DFT results

CdSiPBi in I2_12_12_1, #24 was studied in BEEF-vdW (remark: without LO-TO splitting), where its highest zone-center phonon frequency equals 393 cm⁻¹.
gamma-indium monoselenide in R3m, #160 (biaxially strained by -1.2% in the (0001) plane) was studied in PET-OMat-S+D3(BJ) (machine-learned potential), where its energy relative to the unstrained cell equals 1.989 meV/atom and its mean in-plane stress, positive in tension equals -0.916 GPa.